We ran r2SCAN ΔSCF on r2SCAN+rVV10 geometries on a C atom (in C5H8O2; bonded to H and 2 C) of reacted acetylacetone (enol) (turned into C6H11O2 (with CH3 from the slab, on Si)) on (101)-oriented α-cristobalite SiO2 with surface concentrations of 2.4 × 10¹⁴ OSi(CH3)3/cm² and 2.4 × 10¹⁴ OH/cm² (0.61 nm⁻² coverage) (remark: its lab check passed, but had no case like this; one of several forms of this termination; other products may be lower) and found that its C 1s binding energy (referenced to the vacuum level of the adsorbate-free surface, calibrated to one measured line) is 288.39 eV.
When a C atom (in CH3; bonded to 3 H, and to Al of the surface) of reacted AlMe3 (split into C2H6Al (on O) and CH3 (on Al)) on amorphous Al2O3 with a surface OH density of 7.2 nm⁻² (0.90 nm⁻² coverage) is calculated with PBEsol ΔSCF on r2SCAN+rVV10 geometries (remark: its lab check passed, but had no case like this; one small patch, and a learned potential made the glass; the surface is metastable, as it has a lower form; other products may be lower), the C 1s binding energy (referenced to the vacuum level of the adsorbate-free surface, calibrated to one measured line) is 287.73 eV.
We ran PBEsol ΔSCF on r2SCAN+rVV10 geometries on a C atom (bonded to 3 C and Ru; one of 3 alike) of intact adsorbed (2,4-dimethylpentadienyl)(ethylcyclopentadienyl)ruthenium on Ru(0001), with a quarter layer of O in hcp hollows (2×2) (coverage 0.99 per nm²) (remark: its lab check passed, but had no case like this) and found that its BE(C 1s) relative to the Fermi edge with single-line experimental calibration is 285.37 eV.